Relaxed structures from a DFT study of Ga on Si's site next to Ga on Si's site in SiC (P63mc); 4H polytype, on the hexagonal site of Si and the hexagonal site of Si

They can include metastable forms, forms that only their symmetry keeps from distorting, and reference structures, such as a clean host or a free molecule. Many lattices were held, and may come from another functional. Learned potentials proposed many of the starting structures, and made any amorphous part.

A supercell with the defect (80 C, 2 Ga and 78 Si atoms, charge -1, net moment 1 μB), relaxed in HSE06:
160
Lattice="-6.1558 10.6622 0 7.6948 -2.6655 -10.0772 -12.3116 -5.3311 0" pbc="T T T"
Si -6.151 0.01 -10.064
Si -3.075 0.01 -10.062
Si -1.544 2.661 -10.059
Si -3.081 5.317 -10.062
Si -4.614 2.664 -10.038
C -6.155 -5.328 -8.194
C -3.076 -5.33 -8.191
C -7.698 -2.662 -8.196
C -4.613 -2.66 -8.196
C -1.538 -2.664 -8.187
C 1.537 -2.664 -8.19
C 4.615 -2.667 -8.194
C -9.236 -0.001 -8.192
C -6.167 -0.003 -8.174
C -3.064 -0.001 -8.17
C 0.003 0 -8.184
C 3.075 0.002 -8.195
C -10.772 2.666 -8.191
C -7.693 2.664 -8.195
C -1.528 2.66 -8.165
C 1.539 2.666 -8.186
C -6.152 5.333 -8.19
C -3.078 5.34 -8.171
C -0.002 5.332 -8.188
C -4.626 2.672 -8.149
Si -4.615 -6.219 -7.559
Si -3.079 -3.554 -7.558
Si -0.002 -3.556 -7.558
Si -6.157 -3.544 -7.574
Si -7.699 -0.889 -7.555
Si -4.616 -0.881 -7.562
Si 1.537 -0.89 -7.56
Si 4.611 -0.89 -7.572
Si -9.23 1.776 -7.565
Si 3.078 1.778 -7.562
Si -7.69 4.439 -7.564
Si -1.54 4.443 -7.552
Si 1.537 4.444 -7.559
Si -3.083 7.109 -7.557
Si -0.001 7.109 -7.557
Si -1.536 -0.89 -7.549
Si -6.159 1.775 -7.547
Si -3.077 1.779 -7.547
Si 0.003 1.775 -7.548
Si -4.617 4.446 -7.545
C -7.713 -6.223 -5.69
C -9.237 -3.553 -5.665
C -3.082 -3.557 -5.664
C -6.161 -3.537 -5.691
C -10.774 -0.886 -5.661
C -7.699 -0.889 -5.661
C -4.617 -0.879 -5.675
C -1.538 -0.892 -5.654
C 1.533 -0.889 -5.664
C -12.312 1.782 -5.663
C -9.224 1.773 -5.679
C -6.155 1.774 -5.656
C -3.074 1.778 -5.653
C 0.002 1.775 -5.653
C -10.775 4.444 -5.668
C -7.685 4.434 -5.679
C -4.615 4.445 -5.652
C -1.538 4.446 -5.656
C -6.161 7.106 -5.663
C -3.09 7.107 -5.672
Si -6.173 -5.32 -5.081
Si -10.772 -2.662 -5.037
Si -7.696 -2.663 -5.041
Si -4.621 -2.657 -5.049
Si -1.545 -2.671 -5.035
Si -12.311 0.01 -5.036
Si -9.232 0.004 -5.039
Si -6.155 -0.001 -5.039
Si -3.078 0 -5.038
Si -0.002 -0.001 -5.034
Si 3.073 0 -5.042
Si -10.758 2.665 -5.038
Si -7.689 2.663 -5.038
Si -4.614 2.665 -5.036
Si -1.536 2.669 -5.035
Si -9.222 5.321 -5.037
Si -6.155 5.328 -5.037
Si -3.077 5.336 -5.037
Si -4.623 7.996 -5.038
Si -1.551 7.999 -5.046
C -12.433 5.413 -3.257
C -9.268 -5.327 -3.152
C -7.71 -2.648 -3.151
C -4.634 -2.573 -3.197
C -13.944 2.638 -3.193
C -10.672 2.627 -3.188
C -9.141 5.27 -3.187
C -10.778 -2.661 -3.147
C -12.306 0.012 -3.147
C -9.225 -0.008 -3.149
C -6.158 0.005 -3.149
C -3.076 0.005 -3.148
C -0.012 -0.002 -3.146
C -7.658 2.648 -3.15
C -4.604 2.662 -3.147
C -1.534 2.67 -3.146
C -6.135 5.327 -3.148
C -3.076 5.327 -3.148
C -7.706 7.986 -3.147
C -4.641 7.997 -3.149
Si -10.789 -4.44 -2.519
Si -7.731 -4.429 -2.524
Si -12.31 -1.766 -2.519
Si -9.238 -1.772 -2.518
Si -6.159 -1.772 -2.523
Si -3.086 -1.781 -2.522
Si -13.851 0.9 -2.523
Si -10.752 0.897 -2.525
Si -7.687 0.886 -2.521
Si -4.615 0.886 -2.521
Si -1.541 0.892 -2.519
Ga -12.281 3.542 -2.49
Si -9.195 3.535 -2.532
Si -15.407 3.552 -2.526
Si -6.141 3.55 -2.522
Si -3.072 3.554 -2.52
Ga -10.748 6.187 -2.492
Si -7.686 6.198 -2.525
Si -4.611 6.22 -2.522
Si -6.171 8.88 -2.519
C -10.776 -4.44 -0.623
C -12.31 -1.772 -0.624
C -9.233 -1.775 -0.622
C -6.153 -1.78 -0.624
C -13.848 0.897 -0.625
C -10.767 0.896 -0.624
C -7.692 0.888 -0.622
C -4.616 0.888 -0.624
C -1.54 0.889 -0.624
C -15.39 3.555 -0.626
C -9.227 3.553 -0.622
C -6.152 3.554 -0.624
C -3.076 3.556 -0.624
C -13.85 6.219 -0.624
C -7.695 6.215 -0.621
C -4.617 6.22 -0.626
C -9.238 8.88 -0.624
C -6.159 8.885 -0.622
C -12.306 3.56 -0.507
C -10.772 6.212 -0.506
Si -10.773 -2.664 -0.003
Si -7.692 -2.668 -0.004
Si -12.307 0.009 -0.009
Si -9.234 0.004 -0.002
Si -6.157 -0.005 -0.004
Si -3.08 -0.007 -0.006
Si -0.002 -0.002 -0.002
Si -7.696 2.666 -0.002
Si -4.618 2.666 -0.006
Si -1.538 2.667 -0.004
Si -15.387 5.33 -0.007
Si -6.158 5.331 -0.003
Si -3.077 5.337 -0.008
Si -7.7 7.99 -0.004
Si -4.617 7.996 -0.006
